| compound | case | method | remark | result |
|---|---|---|---|---|
| pristine TiN(100) | (2,4-dimethylpentadienyl)(ethylcyclopentadienyl)ruthenium adsorbed on a full inhibitor layer of aniline (bound by aniline → C6H6N* + ½ H2; 4.5 per nm²), 1.78 nm² cell, gas at 10 Pa | transition-state theory on r2SCAN+rVV10 | not checked against measurements; its electronic state is in doubt; with estimated vibrations | log10 of the equilibrium fractional coverage by the intact molecule at 250 °C, ignoring reactions -10.6 |
| amorphous HfO2 with 6.7 OH per nm² | H2O adsorbed on a full inhibitor layer of pyrrole (bound by pyrrole + OH* → C4H4N* + H2O; 3.3 per nm²), 1.19 nm² cell, gas at 10 Pa | transition-state theory on rev-vdW-DF2//r2SCAN+rVV10 | r2SCAN+rVV10 missed its lab check on layers' densities and losses; one patch of a glass that a learned potential made | log10 of the equilibrium fractional coverage by the intact molecule at 250 °C, ignoring reactions -3.8 |
| amorphous SiO₂ with 4.1 OH per 100 Å² of surface | HfCl4 adsorbed on a full inhibitor layer of benzotriazole (bound by benzotriazole + OH* → C6H4N3* + H2O; 2.1 per nm²), less one molecule per cell,, 1.45 nm² cell, gas at 10 Pa | transition-state theory on rev-vdW-DF2//r2SCAN+rVV10 | not checked against measurements; one patch of a glass that a learned potential made; the reference layer relaxed to a lower form; the slab has a lower form; with estimated vibrations | log10 of the equilibrium fractional coverage by the intact molecule at 250 °C, ignoring reactions -2.0 |
| bare Cu(111) slab | HfI4 adsorbed on a full inhibitor layer of acetylacetone (enol) (bound by Hacac → C5H7O2* + ½ H2; 2.7 per nm²), less one molecule per cell,, 1.48 nm² cell, gas at 10 Pa | transition-state theory on rev-vdW-DF2//r2SCAN+rVV10 | not checked against measurements; the inhibitors move aside, over an unknown barrier; with estimated vibrations | log10 of the equilibrium fractional coverage by the intact molecule at 250 °C, ignoring reactions 0.0 |
| bare Ru(0001) | TiCl4 adsorbed on a full inhibitor layer of bis(dimethylamino)dimethylsilane (bound by SiMe2(NMe2)2 → SiC6H17N2* + ½ H2; 1.9 per nm²), 1.57 nm² cell, gas at 10 Pa | transition-state theory on rev-vdW-DF2//r2SCAN+rVV10 | not checked against measurements; it binds more strongly between the inhibitors; the adsorbed precursor is ionized, so this holds only at about one per cell; with estimated vibrations | log10 of the equilibrium fractional coverage by the intact molecule at 250 °C, ignoring reactions -5.4 |
| amorphous TiO2 with 4.1 OH per nm² | H2O adsorbed on a full inhibitor layer of ethanol (bound by EtOH + OH* → C2H5O* + H2O; 4.1 per nm²), 1.46 nm² cell, gas at 10 Pa | transition-state theory on r2SCAN+rVV10 | this method missed its lab check on layers' densities and losses; one patch of a glass that a learned potential made | log10 of the equilibrium fractional coverage by the intact molecule at 250 °C, ignoring reactions -4.5 |
| bare W(110) slab | tetraisopropoxohafnium adsorbed on a full inhibitor layer of (dimethylamino)trimethylsilane (bound by SiMe3(NMe2) → SiC5H14N* + ½ H2; 2.0 per nm²), 1.48 nm² cell, gas at 10 Pa | transition-state theory on optB88-vdW//r2SCAN+rVV10 | not checked against measurements; with estimated vibrations | log10 of the equilibrium fractional coverage by the intact molecule at 250 °C, ignoring reactions -6.4 |
| bare Mo(110) slab | MoO2Cl2 adsorbed on a full inhibitor layer of 1,2,4-triazole (bound by triazole → C2H3N3*; 2.6 per nm²), less one molecule per cell,, 1.54 nm² cell, gas at 10 Pa | transition-state theory on r2SCAN+rVV10 | not checked against measurements; with estimated vibrations | log10 of the equilibrium fractional coverage by the intact molecule at 400 °C, ignoring reactions 0.0 |
| hydroxylated m-ZrO₂(-111) with 4.5 bridging OH/nm² | (1-ethyl-1,4-cyclohexadiene)(ethylbenzene)ruthenium adsorbed, 1.33 nm² cell, gas at 10 Pa | transition-state theory on optB88-vdW//r2SCAN+rVV10 | not checked against measurements | log10 of the equilibrium fractional coverage by the intact molecule at 250 °C, ignoring reactions -3.7 |
| β-Si₃N₄(0001) with 6.0 × 10¹⁴ cm⁻² OH and 6.0 × 10¹⁴ cm⁻² NH | HfCl4 adsorbed, 1.50 nm² cell, gas at 10 Pa | transition-state theory on rev-vdW-DF2//r2SCAN+rVV10 | not checked against measurements; includes a surface proton's move; the slab has a lower form | log10 of the equilibrium fractional coverage by the intact molecule at 250 °C, ignoring reactions -2.2 |
| amorphous Al₂O₃ with 7.2 OH per 100 Å² of surface | Mo(C6H6)2 adsorbed on a full inhibitor layer of (dimethylamino)trimethylsilane (bound by SiMe3(NMe2) + H* → SiC3H9* + C2H7N; 2.7 per nm²), less one molecule per cell,, 1.11 nm² cell, gas at 10 Pa | transition-state theory on optB88-vdW//r2SCAN+rVV10 | not checked against measurements; a structure isn't fully relaxed; one patch of a glass that a learned potential made; the slab has a lower form; with estimated vibrations | log10 of the equilibrium fractional coverage by the intact molecule at 250 °C, ignoring reactions -2.0 |
| amorphous Ta₂O₅ with 4.7 OH per 100 Å² of surface | tetrakis(dimethylamido)hafnium adsorbed on a full inhibitor layer of aniline (bound by aniline + OH* → C6H6N* + H2O; 3.9 per nm²), 1.27 nm² cell, gas at 10 Pa | transition-state theory on rev-vdW-DF2//r2SCAN+rVV10 | not checked against measurements; one patch of a glass that a learned potential made; the slab has a lower form; with estimated vibrations | log10 of the equilibrium fractional coverage by the intact molecule at 250 °C, ignoring reactions -9.7 |
| Cu2O(100) with 5.6 bridging OH per nm² (a model of copper's native oxide), carrying the product of RuCp2 → C10H9Ru* + H* (by C-H scission, and then H2O leaves to the gas, taking the surface's OH with it) | H2 adsorbed, 1.43 nm² cell, gas at 10 Pa | transition-state theory on HSE06-D3(BJ)//r2SCAN+rVV10 | not checked against measurements; the precursor's own reaction is doubtful | log10 of the equilibrium fractional coverage by the intact molecule at 250 °C, ignoring reactions -7.0 |
| bare Pt(111) slab | butylphosphonic acid adsorbed, 1.07 nm² cell, gas at 10 Pa | transition-state theory on r2SCAN+rVV10 | its electronic state is in doubt | log10 of the equilibrium fractional coverage by the intact molecule at 250 °C, ignoring reactions -0.1 |